First-principles data

tetragonal CaFeCoC2 (I-4m2), (100) slab, 5.1 Å thick film; r²SCAN; surface energy γ: 2.18 J/m2
tetragonal YPt3P (I4mm), (100) slab, 5.9 Å thick film; r²SCAN; surface energy γ: 1.64 J/m2
monoclinic Y8Zn2In (C2/m), (110) slab, 14.4 Å thick film; PBEsol; surface energy γ: 1.15 J/m2
MgPd5Al4 (P4/mmm), (101) surface, 8.9 Å film; MS-PBEl (remark: doubtful: it includes the strain energy of another functional's geometry); surface energy γ: 1.86 J/m2
Cd2Zn3S5 (C2), (100) surface, 13.2 Å film; PET-MAD-S 1.6 (machine-learned potential); surface energy γ: 0.91 J/m2
tetragonal ordered CdSn0.5Ge0.5As2 (I-4), (100) slab, 9.0 Å thick film; r²SCAN; surface energy γ: 0.68 J/m2
orthorhombic YPdAs (Pnma), (100) slab, 6.9 Å thick film; HSE06 (remark: doubtful: it includes the strain energy of another functional's geometry); surface energy γ: 1.42 J/m2
monoclinic Co4Al5Si (C2/m), (010) slab, 7.9 Å thick film; HSE06 (remark: doubtful: it includes the strain energy of another functional's geometry); surface energy γ: 1.99 J/m2
tetragonal DyCuAs2 (P4/nmm), (100) slab, 3.9 Å thick film; SevenNet-l3i5 (machine-learned potential); surface energy γ: 0.88 J/m2
orthorhombic TaVB3 (Cmcm), (001) slab, 9.1 Å thick film; r²SCAN; surface energy γ: 3.24 J/m2
ScSbSe (P4/nmm), (110) surface, 13.4 Å film; r2SCAN+rVV10 (remark: doubtful); surface energy γ: 0.63 J/m2
YbIn3 (Pm-3m), (111) surface, 13.2 Å film; LDA (remark: doubtful: it includes the strain energy of another functional's geometry); surface energy γ: 0.84 J/m2
tetragonal YMnNiGe2 (I-4m2), (100) slab, 8.0 Å thick film; r²SCAN; surface energy γ: 1.62 J/m2
rhombohedral ScCu4P2 (R-3m), (11-20) slab, 9.8 Å thick film; HSEsol (remark: doubtful: it includes the strain energy of another functional's geometry); surface energy γ: 1.37 J/m2
tetragonal LaCoNiAs2 (I-4m2), (100) slab, 6.1 Å thick film; HSE06 (remark: doubtful: it includes the strain energy of another functional's geometry); surface energy γ: 1.32 J/m2
tetragonal YRhAu2 (I4/mmm), (100) slab, 8.0 Å thick film; LDA; surface energy γ: 1.92 J/m2
rhombohedral ordered Mg0.8Zn0.2Se (R3m), (11-20) slab, 6.2 Å thick film; PBEsol; surface energy γ: 0.50 J/m2
trigonal ScBN2 (P3m1), (11-20) slab, 4.6 Å thick film; vdW-DF-cx (remark: doubtful: it includes the strain energy of another functional's geometry); surface energy γ: 0.21 J/m2
monoclinic Pb5SnTe6 (C2/m), (010) slab, 13.6 Å thick film; WC (remark: doubtful: it includes the strain energy of another functional's geometry); surface energy γ: 0.41 J/m2
monoclinic TaWMo3 (Cm), (010) slab, 8.9 Å thick film; EAM (force field); surface energy γ: 2.26 J/m2
monoclinic cobalt phosphosulfide (P2_1/c), (010) slab, 13.4 Å thick film; PET-OMat-S (machine-learned potential); surface energy γ: 1.19 J/m2
tetragonal TiVAs (P4/nmm), (100) slab, 5.3 Å thick film; PBEsol; surface energy γ: 2.26 J/m2
tetragonal indium phosphide (P4_2/mnm), (001) slab, 14.6 Å thick film; HSE06; surface energy γ: 0.66 J/m2; vs lab value: InP (F-43m): surface energy 0.86 J/m² (single crystal, (110) face, indentation bend fracture)
delta-Pd2Al3 (P-3m1), (11-20) surface, 4.2 Å film; EAM (force field); surface energy γ: 1.04 J/m2
BaWFeP2 (I-4m2), (100) surface, 5.8 Å film; LDA (remark: doubtful: it includes the strain energy of another functional's geometry); surface energy γ: 1.68 J/m2
monoclinic PdIn (C2/m), (100) slab, 12.2 Å thick film; HISS (remark: doubtful: it includes the strain energy of another functional's geometry); surface energy γ: 1.43 J/m2
tetragonal YZrGe (P4/nmm), (100) slab, 16.5 Å thick film; PBEsol; surface energy γ: 1.64 J/m2
orthorhombic V3Mo (Cmcm), (110) slab, 4.9 Å thick film; SevenNet-l3i5 (machine-learned potential); surface energy γ: 2.99 J/m2
monoclinic ordered In0.8Al0.2P0.4Sb0.6 (C2), (100) slab, 9.7 Å thick film; PBEsol+D3 (remark: doubtful: it includes the strain energy of another functional's geometry); surface energy γ: 0.82 J/m2
orthorhombic YTaN2O (Pnma), (100) slab, 5.7 Å thick film; r²SCAN; surface energy γ: 1.52 J/m2
CrP4 (C2/c), (001) surface, 5.3 Å film; vdW-DF2 (remark: doubtful: it includes the strain energy of another functional's geometry); surface energy γ: 0.64 J/m2
tetragonal Zr4FeGa (P4/mcc), (110) slab, 4.6 Å thick film; r²SCAN; surface energy γ: 1.74 J/m2